Computed values

Crystal  Symmetry  System  Theory  Result
SrNiGe2  R-3m  -  BEEF-vdW  density of states within about 0.2 eV of the Fermi level 0.329 states/eV per atom; mean Fermi velocity 6.653 10⁵ m/s
Heusler TiCo2Al  -  substitutional Cr on the Co site, 1 in 16  MACE-MPA-0 (machine-learned potential)  substitution energy 1.4 eV